{"formula": "V4Cr2C3H3", "sg": "C2/m, monoclinic", "xc": "r2SCAN meta-GGA", "maximum local magnetic moment [μB]": 1.42, "saturation magnetization [T]": 0.00, "absolute DOS spin polarization at EF [%]": 0.0, "energy advantage of parallel spin alignment over the best alternative arrangement [meV per magnetic atom]": -7}
{"formula": "cubic Ag2O", "sg": "Pn-3m", "case": "(111) surface", "xc": "DFT (PBE)", "valence band maximum below the vacuum level [eV]": 5.43}
{"formula": "rocksalt-derived Mg2NbN3", "sg": "C2/m, monoclinic", "xc": "HSE06 with spin-orbit coupling", "difference between the direct and fundamental band gaps (HSE06+SOC) [eV]": 0.41, "decrease in the HSE06 bandgap on including SOC [eV]": 0.02}
{"formula": "VNiB", "sg": "P-62m, hexagonal", "xc": "r2SCAN meta-GGA", "enthalpy of formation [eV atom⁻¹]": -0.52}
{"formula": "Mg2PtSi", "sg": "P63/mmc", "xc": "DFT (PBE)", "total magnetic moment per atom [μ_B/atom]": 0.00}
{"formula": "IrTaTe4", "sg": "C2/m, monoclinic", "xc": "HSE06+D3", "enthalpy of formation [eV atom⁻¹]": -0.47}
{"formula": "LiCo2GeO5", "sg": "P-1", "xc": "r2SCAN+U", "V/N [Å^3/atom]": 9.7}
{"formula": "CuF3 (copper trifluoride)", "sg": "P6/mmm, hexagonal", "xc": "r2SCAN meta-GGA", "enthalpy of formation [eV atom⁻¹]": -1.62}
{"formula": "ordered CsSn0.5Ge0.5F3", "sg": "Pm, monoclinic", "xc": "rev-vdW-DF2", "calculated direct band gap [eV]": 3.22}
{"formula": "Au3TeBr", "sg": "R3m", "xc": "HSE06 hybrid DFT", "calculated direct band gap [eV]": 2.77}
{"formula": "La3Cu3As4", "sg": "R-3m, rhombohedral", "xc": "r2SCAN+rVV10", "total magnetic moment per atom [μ_B/atom]": 0.00}
{"formula": "Rb2NbBr6Cl", "sg": "Fd-3m, cubic", "xc": "r2SCAN meta-GGA", "shear modulus μ [GPa]": 3, "Young modulus [GPa]": 9}
{"formula": "TlAg2AsS4", "sg": "I-42m, tetragonal", "xc": "r2SCAN+rVV10", "total magnetic moment per atom [μ_B/atom]": 0.00}
{"formula": "Hf5Sn2S12", "sg": "C2/m, monoclinic", "xc": "DFT (PBE)", "V/N [Å^3/atom]": 30.6}
{"formula": "cristobalite-like boron orthophosphate", "case": "wavelength: 1064", "xc": "crystal optics for second-harmonic generation (r2SCAN's bands, shifted to HSE06's gap)", "birefringence at a wavelength of 1064 nm": 0.006, "measured": "size of the birefringence = 0.0056 (at 589 nm)"}
{"formula": "V2CoH6", "sg": "Immm, orthorhombic", "xc": "the learned potential PET-OMATPES, at its own relaxed structure and not DFT's", "mean atomic volume of the MLFF-optimized structure [Å^3/atom]": 6.07, "ML-potential energy of formation for structures optimised with the same potential [eV atom⁻¹]": -0.101, "MLIP energy above competing phases (MLIP-relaxed structures) [meV/atom]": 59}